Simulation summary

Formula, Symmetry, Case, Theory, Remark, Result
surface-hydroxylated α-Al2O3(0001) with bridge-bonded OH at an areal density of 15.3 nm⁻², -, "band of the antisymmetric deformation of CH3 bonded to O (mixed with the antisymmetric deformation of CH3 bonded to C; 2 modes per cell) at the reacting site after the step O-H* + Hf(MeCp)2Me(OMe) → O-Hf(MeCp)2(OMe)* + CH4, cell area 1.4 nm²", r2SCAN+rVV10, such values missed their lab check in r2SCAN+rVV10; the product may have lower forms, ω_harm (intensity-weighted mean) 1480 1/cm; harmonic wavenumber after deuteration (H → D) 1064 1/cm
"CHF3 adsorbed on bare CoSi2(111), ending in a Si-Co-Si trilayer", -, "coverage 0.91 per nm², intact", r2SCAN+rVV10, -, "min. nonbonded d(F···Si), F in adsorbate, Si in surface 3.54 Å; largest adsorption-induced change in C-F bond length 0.003 Å; largest adsorption-induced change in C-H bond length 0.001 Å"
gas-phase ligand exchange Rh(MeCp)(chd) + AlH3 → RhH(chd) + AlH2(MeCp), -, "chd: 1,3-cyclohexadiene", transition-state theory with Eckart tunneling on PW6B95-D3(BJ)//ωB97X-D3(BJ), "not checked against measurements; in ωB97M-V at 300 °C it's limited by the products' separation, so only an upper bound; one step's saddle wasn't found in DFT", "log10 k at 100 °C (high-pressure limit, k in cm³ molecule⁻¹ s⁻¹) -26.5; log10 k at 200 °C (high-pressure limit, k in cm³ molecule⁻¹ s⁻¹) -22.3; log10 k at 300 °C (high-pressure limit, k in cm³ molecule⁻¹ s⁻¹) -19.4; log10 k at 400 °C (high-pressure limit, k in cm³ molecule⁻¹ s⁻¹) -17.5"
HfO2, Pca21, "N on O's site next to interstitial H, charge 0, at a 3-fold site of O, C1 symmetry, local vibrational mode: the 3rd highest of 3, a bend or wag of H across its bond to N", RPBE at r2SCAN's lattice, may lie within the host's longitudinal optical band, harmonic frequency ω 807 1/cm
substitutional N at the O site in a-InGaZnO with In:Ga:Zn = 2:1:1, -, "O site originally coordinated by Ga (1.79 Å), Zn (1.93 Å) and In (2.08 Å)", HSE06 (relaxed in HSE06), "a learned potential made the glass; not checked against measurements, and a related check on crystals missed; one site in one model", effective electron correlation energy (U) 0.49 eV
β-gallium(III) oxide, #12, "Cr(i), at the chemical-potential limit giving the lowest formation energy, Δμ(Cr) = -1.09 eV (elemental reference)", r2SCAN with HSE06 band edges, a lower state may be missing; not checked against measurements, "defect formation energy ΔHD,q (q = +2, EF = EV) -1.97 eV; defect formation energy ΔHD,q (q = +1, EF = EV) 1.55 eV; defect formation energy ΔHD,q (q = 0, EF = EV) 5.32 eV"
C-type yttria, -, "V(O), total spin moment of 0 μB in the 0 charge state and 1 μB in the -1 charge state", HSE06, the host also self-traps holes; such energies were too low in their lab check, vertical emission energy for radiative hole capture at charge state -1 4.58 eV
"Mo/Ru(0001) (single Mo adatom, 0.25 ML S)", -, -, RPBE, the same calculation in r2SCAN+rVV10 missed its lab check on metal adatoms; the added element's arrangement is assumed, atomic adsorption energy with respect to the isolated atom (negative means binding) -4.572 eV
copper, #225, "free-standing 0.89 nm thick (100) film, 5 ML, T = 300 K, I ∥ [001]", PBEsol on rescaled r2SCAN geometries, not checked against measurements, ballistic conductance per unit width for a Fermi level shift of -0.2 eV 11.1 G₀/nm; ballistic conductance per unit width for a Fermi level shift of -0.1 eV 11.3 G₀/nm; ballistic conductance per unit width for a Fermi level shift of +0.1 eV 12.5 G₀/nm; ballistic conductance per unit width for a Fermi level shift of +0.2 eV 13.0 G₀/nm
amorphous SiO2, -, "reaction Si-O + HBr → Si-Br + H-O of one molecule with one Si-O bond, at one 1.63 Å bond picked for a low transition state, with the attacked Si bonded to 4 O, and the leaving O to 2 Si at an angle of 122° to the bond", PBE0-D3(BJ) on r2SCAN+rVV10 geometries, not checked against measurements; a learned potential made the glass, pre-reaction complex (PRC) formation energy from the free gas molecule and the empty glass host -0.53 eV
gas-phase reaction ZnMe2 → ZnMe + Me, -, -, CCSD(T)//PBE0-D3(BJ), the same calculation in ωB97M-V missed its lab check, bond dissociation enthalpy at 298 K 319.9 kJ mol⁻¹
"aqueous conversion of [La(C2H6O7P2)(H2O)6]⁺ (square antiprismatic, singlet, ligand bound by 2 phosphoryl O, protonated at alcohol O and phosphoryl O ×2) to [La(C2H6O7P2)(H2O)7]⁺ (capped square antiprismatic, singlet, ligand bound by 2 phosphoryl O, protonated at alcohol O and phosphoryl O ×2)", -, "balanced by liquid water; ligand, in any protonation state: 1-hydroxyethane-1,1-diphosphonate", ωB97M-V/SMD//B3LYP-D4 with 12 explicit outer waters and a learned potential's vibrations, not checked against measurements; unsure by about 10 kJ/mol, Gibbs energy change under standard-state conditions at 25 °C 5.0 kJ mol⁻¹
amorphous In-Ga mixed oxide with a molar In-to-Ga ratio of 1:2, -, "In atom (neighbours O at 2.07, 2.10, 2.11, 2.20 and 2.30 Å; nearest metal Ga at 3.10 Å; 2.27 Å from the defect) at an O vacancy (charge +1; the missing O was bonded to 1 In and 2 Ga; nearest metals Ga at 1.8 Å, Ga at 2.0 Å, In at 2.3 Å, In at 3.3 Å and Ga at 3.5 Å)", HSE06 on r2SCAN geometries, a learned potential made the glass; it may ionize in a larger cell; this form is never the stable one in HSE06, s-channel spin population in the atom's projector augmented-wave sphere 0.008 electrons; p-electron spin moment of the atom within its PAW sphere 0.004 electrons; spin-up minus spin-down d occupation in the atom's PAW sphere 0.003 electrons
interstitial O2 molecule in amorphous In-Ga-Zn oxide (In:Ga:Zn = 3:1:1), -, "void-adjacent site where it sits as triplet O2 in charge state 0, one O not bonded to any metal, the other bonded to In at 2.61 Å", r2SCAN, "a learned potential made the glass; not checked against measurements, and a related check on crystals missed; one site in one model", (0/-2) CTL below the CBM -0.01 eV
gaseous As(vinyl), -, name: vinylarsenic, ωB97M-V without VV10//ωB97X-D3(BJ), not checked against measurements, isotropic static electronic polarizability 8.80 Å3
Y in place of Al at the 180° domain wall on (10-10) in wurtzite AlN, -, "the zigzag inversion boundary IDB*, at +2% biaxial strain across the polar axis, charge 0, one defect per 93 Å² of wall, wall moving held flat", r2SCAN+rVV10, not checked against measurements, "energy barrier for the domain wall to step through the defect in the easier direction 2.564 eV; domain-wall step barrier through the defect, harder direction 2.770 eV; overall DW propagation barrier across the defect site (easier direction) 2.674 eV; Ea for domain-wall motion past the defect (overall, hard direction) 2.770 eV; domain-wall propagation barrier in the absence of the defect, at equal wall area 2.525 eV"
ZrO2 in the tetragonal P42/nmc phase with 12.5% gallium and 12.5% niobium substitution on the cation sublattice, -, "zero stress, one Zr24Ga4Nb4O64 special quasirandom structure (SQS)", HSE06, "not checked against measurements; the tetragonal cell is distorted, and is tetragonal only on average", calculated electronic band gap (counting any defect levels) 4.84 eV
gas-phase dissociation AlMe2(CF3)⁺ → AlMe2 + CF3⁺, -, -, ωB97M-V//ωB97X-D3(BJ), not checked against measurements, fragmentation energy at 0 K 3.21 eV
fcc Rh(100) with one surface Rh vacancy per cell, -, A = 116 Å² per surface cell, r2SCAN, not checked against measurements, k∥-conserving fraction of electron reflection 0.70; proportion of electrons scattered into another band on reflection 0.34
otherwise H-terminated Si(001)-(2×1) with rebonded SB steps, -, "reaction Si2H6(g) → Si2H5* + H* (dissociative adsorption; Si2H5 goes to the Ge atom and H to the Si atom) at two neighbouring rebonded atoms at a step's foot (bare Si and bare Ge), 4.73 nm² surface cell", transition-state theory on HSE06-D3(BJ)//r2SCAN+rVV10, r2SCAN+rVV10 missed its lab check on barriers, "log10 of the gas-surface reaction rate in s⁻¹ per free site at a reactant gas pressure of 1 Torr and 800 °C 4.5; log10 of the gas-surface reaction rate in s⁻¹ per free site at a reactant gas pressure of 1 Torr and 1000 °C 4.1; log k (base 10, s⁻¹) referenced to the adsorbed state, T = 400 °C 11.3; log k (base 10, s⁻¹) referenced to the adsorbed state, T = 600 °C 11.5; log k (base 10, s⁻¹) referenced to the adsorbed state, T = 800 °C 11.7; log k (base 10, s⁻¹) referenced to the adsorbed state, T = 1000 °C 11.7"
"HfO2 in the polar orthorhombic Pca2_1 structure with La replacing 3.12% and Sc replacing 3.12% of the cations, charge-balanced by vacancies on 1.56% of the O sites", -, "zero stress, one Hf30LaScO63 SQS supercell, coherent switching path through the t-phase", HSE06 on r2SCAN+rVV10 geometries, not checked against measurements; the tetragonal structure is distorted, polarization reversal barrier 58.7 meV per formula unit
CCHCO/Co(0001) adsorption system, -, -, r2SCAN+rVV10//rev-vdW-DF2, the same calculation in rev-vdW-DF2 missed its lab check, "formation energy taking CH4(g), H2O(g) and H2(g) as reference states 5.01 eV"
clean (100) surface of NiO, -, "reaction Ni(HCOO)* + HCOOH(g) → Ni(HCOO)2* + H* (on O) at a top Ni atom (originally bonded to 5 O), 1.38 nm² surface cell", r2SCAN+rVV10, not checked against measurements, ΔE of ligand uptake -0.87 eV
amorphous In-Ga-Zn oxide (In:Ga:Zn = 2:2:1), -, "In atom (bonded to 6 O; 2.67 Å from the defect) at interstitial H (charge -1; as a hydroxyl; nearest metals Ga at 2.6 Å, In at 2.6 Å, Ga at 2.6 Å, In at 2.7 Å and Ga at 3.1 Å)", r2SCAN, "such values missed their lab check, which had only other elements; a learned potential made the glass; it may ionize in a larger cell; metals trap two of the electrons, and in HSE06 such forms are almost never as stable as charge +1", quadrupole coupling constant C_Q of ¹¹⁵In -152 MHz; electric field gradient asymmetry parameter 0.87
"atomic Cl adsorbed on fluorinated anatase TiO2(001), with 4.7 terminal F per nm²", -, coverage of 0.78 nm⁻², HSE06-D3//r2SCAN+rVV10, "not checked against measurements; distant slab atoms move, so it may depend on the cell's size; the real surface's reconstruction is left out", "E_slab+ads − E_slab − E_ads,free -0.44 eV; adsorption energy per half Cl2 molecule consumed, free Cl2 as reference 0.87 eV"
molybdenum, #229, "free-standing 3.94 nm thick (100) film, number of atomic layers N = 25", RPBE on rescaled r2SCAN geometries, -, N(EF) 0.650 states/(eV atom)
amorphous InGaZnO4 (cooled at 3 K/ps), -, "O atom (bonded to 3 In and 1 Zn; 3.22 Å from the defect) at interstitial H (charge +1; as a hydroxyl; nearest metals Ga at 2.5 Å, Ga at 2.5 Å, In at 2.7 Å, In at 2.7 Å and In at 3.0 Å)", LAK on r2SCAN geometries, "such values missed their lab check; a learned potential made the glass; the sign means little, as η is near 1", ¹⁷O quadrupolar coupling constant C_Q 2.42 MHz
N dangling bond (backed by three Ga) with added H near the interface of Al2SiO5 on GaN(0001), -, "1.3 Å deep in GaN, interface 2, N-face (000-1) GaN/Al2SiO5", r2SCAN, one site in one model; a lower structure may be missing; not checked against measurements, binding energy (positive if bound) relative to interstitial H 5.1 Å into the GaN (Fermi level at the VBM of GaN) 2.39 eV; binding energy (positive if bound) relative to interstitial H 5.1 Å into the GaN (Fermi level at mid-gap of GaN) 3.22 eV; binding energy (positive if bound) relative to interstitial H 5.1 Å into the GaN (Fermi level at the CBM of GaN) 2.83 eV
reactant complex of the gas-phase reaction HfCpCl3 + SiH3OH → Hf(OSiH3)CpCl2 + HCl, -, "singlet; second reactant: a molecular model of a lone silanol, in its smallest model; surface modeled: silica", ωB97X-D3(BJ), -, scissile Hf–Cl bond distance 2.44 Å; Mayer bond order (MBO) of the Hf–Cl bond cleaved during the reaction 0.90; scissile H–O bond distance 0.97 Å; Mayer bond order (MBO) of the H–O bond cleaved during the reaction 0.89; separation of the hafnium and oxygen atoms between which the reaction forms a bond 2.30 Å; Mayer bond order of the Hf–O bond formed in the reaction 0.36
amorphous In-Ga-Zn-O (In:Ga:Zn = 4:2:3), -, "O atom (bonded to 2 In and 1 Ga; 2.87 Å from the defect) at interstitial H (charge +1; as a hydroxyl; nearest metals Ga at 2.3 Å, Zn at 2.4 Å, Ga at 2.8 Å, In at 3.1 Å and Zn at 3.2 Å)", r2SCAN, "not checked against measurements; a learned potential made the glass; without the cell's charged background, about 0.2 eV higher per unit of positive charge; with the core hole its sign may differ", initial-state ΔBE(O 1s) vs. the O mean in the defect-free film 0.13 eV; defect-induced initial-state shift in the O 1s binding energy of the same atom -0.05 eV
gas-phase dissociative electron attachment e⁻ + GeCl3(OSiMe3) → GeCl3⁻ + OSiMe3, -, -, PBE0-D3(BJ)//ωB97X-D3(BJ), not checked against measurements, thermochemical threshold Eth(0 K) 0.49 eV
"O-substituted GaN (P63mc, N-site dopant fraction 2.78%, dopant concentration 1.2×10²¹ cm⁻³)", -, "periodically doped with neutral impurities, r2SCAN cell parameters from before doping, excluding SOC", TASK on r2SCAN geometries, not checked against measurements, "energy shift of the top of the valence band on doping, with the cores of the host atoms lined up -0.056 eV; unfolded weight at the valence band edge Ev 95 %; oxygen character of the valence band edge 0.4 %; CBM shift upon doping, with host-core alignment -0.207 eV; CBM spectral weight 97 %; CBM weight on O 2.3 %"